Calculated properties

We ran HSE06-D3(BJ)//r2SCAN+rVV10 on the reaction GaH(g) → GaH* (adsorption of a growth species) on H/GaN(0001) (0.75 ML H coverage, 1.05 nm² surface cell) (remark: not checked against measurements) and found that its adsorption energy (negative if bound) is -2.49 eV.

We ran RPBE on rescaled rev-vdW-DF2 geometries on a stepped Ir(211) slab with one W-for-Ir substitution in its topmost atomic plane (remark: the same calculation in rev-vdW-DF2 missed its lab check on pure metals) and found that its substitution energy (W taken from solid W, Ir returned to solid Ir) is -0.21 eV and its segregation energy (from the like site 4.6 Å deep, negative if this site is favored) is 0.84 eV.

We ran r²SCAN on an In atom (bonded to 5 O; 3.75 Å from the defect) at an O vacancy (charge 0; the missing O was bonded to 1 Ga and 3 Zn; nearest metals Ga at 1.6 Å, Zn at 1.7 Å, Zn at 2.5 Å, Zn at 2.6 Å and Zn at 3.7 Å) in low-density a-InGaZnO4 (ρ = 5.24 g/cm³) (remark: not checked against measurements; a learned potential made the glass; with the core hole its sign may differ) and found that its initial-state In 1s binding-energy shift (relative to its element's mean in the defect-free film) is 0.06 eV and its initial-state In 1s binding-energy shift (relative to the same atom without the defect) is 0.04 eV.

We ran ωB97M-V/SMD//B3LYP-D4 on the second intermediate in the aqueous cleavage of the Si-N bond of Si(NHSiH3)2(OH)-NHSiH3 (a cluster model of silicon nitride) by OH⁻ (3 further explicit waters, etchant at 1 mol/L, associative path; at this point: adduct) and found that its Si-N Wiberg bond order (bond to the leaving group) is 0.34, its intrinsic atomic orbital charge on the central Si is 1.75 e and its intrinsic atomic orbital charge on the leaving N is -0.96 e.

We ran r²SCAN on H interstitial near the amorphous Al2O3/amorphous InGaZnO4 interface (1.7 Å deep in the amorphous InGaZnO4 measured from interface #2, number of bonds: 1 to O for charge +1 e, 1 to In for charge -1 e) (remark: one site in one model; shallow levels aren't counted) and found that its stable charge across the gap of amorphous InGaZnO4 is 1 e.

When a two-atom system of uncharged Al and Ar in free space (most stable electronic state found, E = 0 for the dissociated atoms) is calculated with scalar-relativistic MP2 (remark: not checked against measurements), the interaction energy (0.45 Å apart) is 826.9 eV, the interaction energy (0.5 Å apart) is 611.3 eV, the interaction energy (0.6 Å apart) is 356.1 eV, the interaction energy (0.7 Å apart) is 224.9 eV, the interaction energy (0.8 Å apart) is 151.8 eV and the interaction energy (0.9 Å apart) is 106.9 eV.

When H interstitial in amorphous In-Zn-O (In:Zn = 1:3) (mean across sites) is calculated with HSE06 (relaxed in HSE06) (remark: a learned potential made the glass; not checked against measurements; leaves out levels buried in the valence band, so may be too shallow; some of its traps are shallow in r2SCAN, and may ionise in a larger cell), the filled Kohn-Sham defect level relative to the conduction band minimum (charge -1, as a hydroxyl beside two trapped electrons) is -0.53 eV.

We ran transition-state theory on r2SCAN+rVV10 on the reaction MoCl5 → MoCl4* + Cl* at a full inhibitor layer of butyltrihydroxysilane (bound by Si(nBu)(OH)3 → SiC4H11O3* + ½ H2; 5.6 per nm²), less one molecule per cell, on clean TiN(100) (10 Pa gas pressure, 1.78 nm² cell) (remark: not checked against measurements; a product has no bond to the surface, and might desorb; an unconfirmed saddle; the adsorbed precursor is ionized, so this holds only at about one per cell; the product can fall back, so it assumes a further step that takes 1 s; with estimated vibrations) and found that its log10 of the net rate per site in s⁻¹, ignoring competing reactions (250 °C) is 4.1, its log10 of the net rate per site in s⁻¹, ignoring competing reactions (400 °C) is 2.5 and its log10 of the net rate per site in s⁻¹, ignoring competing reactions (550 °C) is -0.7.

We ran RPBE//r2SCAN+rVV10 on a full inhibitor layer of butanethiol (bound by BuSH + OH* → C4H9S* + H2O) on disordered RuO2 layer on Ru(0001), with 3.8 OH per nm² (a model of ruthenium's native oxide) (1.57 nm² cell, 3.8 molecules per nm²) (remark: r2SCAN+rVV10 missed its lab check on layers' densities and losses; its electronic state is in doubt; one patch of a glass that a learned potential made; sensitive to the site) and found that its mean reaction energy per molecule is -0.37 eV and its reaction energy of putting back the most weakly held molecule is 0.13 eV.

We ran r²SCAN on monoclinic HfO2 (No. 14) (baddeleyite, a < b < c, β = 100°, compressive load ∥ [010], other σij = 0) (remark: not checked against measurements; approximate; only a few wavevectors were tested) and found that its true stress at the first instability (an elastic one) is 26.9 GPa and its engineering compressive strain at the first instability is 9.9 %.

We ran optB88-vdW//rev-vdW-DF2 on the elementary step CHNH2* + * → NH2* + CH* on Ru(0001) (remark: not checked against measurements) and found that its reaction energy (each species adsorbed separately) is -0.75 eV.

When the gas-phase ion-pair formation e⁻ + AlMe(vinyl) → AlMe⁺ + C2H3⁻ + e⁻ is calculated with PBE0-D3(BJ)//ωB97X-D3(BJ) (remark: not checked against measurements), the thermochemical threshold energy at 0 K is 9.44 eV.

We ran PW6B95-D3(BJ)//ωB97X-D3(BJ) on an intermediate of the gas-phase abstraction MoO2Br2 + SiH3 → MoO2Br + SiH3Br (doublet, with both the old and the new bonds, off the path) (remark: not checked against measurements) and found that its enthalpy at 298 K relative to the separated reactants is -98.9 kJ/mol.

When the reaction H2S(g) → S(surface) + H2(g) on S adsorbed on clean Cu(110), coverage 8.4 nm⁻² (A = 0.72 nm² per surface cell) is calculated with r2SCAN+rVV10 (remark: this method missed its lab check; a rebuilt layer, which a real surface needn't reach), the mean reaction energy (from zero up to this coverage) is -1.49 eV.

When an O atom (bonded to 3 In and 1 Zn; 3.27 Å from the defect) at an O vacancy holding two H (charge +2; as one H on metal and a hydroxyl; the missing O was bonded to 2 In, 1 Ga and 1 Zn; nearest metals In at 2.1 Å, Zn at 2.2 Å, In at 2.2 Å, Ga at 2.4 Å and Ga at 3.7 Å) in amorphous In-Ga-Zn oxide (In:Ga:Zn = 10:1:1) is calculated with r²SCAN (remark: such values missed their lab check; a learned potential made the glass), the quadrupole coupling C_Q of ¹⁷O is -1.72 MHz and the field-gradient asymmetry η is 0.22.

When a Ge-for-Se substitution in 2H-WSe2 (No. 194) is calculated with r2SCAN+rVV10 with HSE06 band edges (remark: such peaks were too low in GaN), the emission peak if radiative (electron capture at charge 0) is 0.71 eV.